## 2D NbOBr2 (monolayer, NbOI2 prototype), ε_chain = +2%, other axis fixed, relaxed from a polar start
GGA-PBEsol results
remark: not checked against measurements
2D stress along the metal-oxygen chain axis, positive if tensile: 1.81 N/m
σ^2D along the halogen-bridged axis (positive if tensile): 0.12 N/m